First-principles data

LDA gives Fe4Zn3GaAl4 in Imm2, #44 (remark: doubtful: it includes the strain energy of another functional's geometry) a formation energy referenced to the I4mm phases of FeGaAl and FeZnAl of -2.125 meV per atom.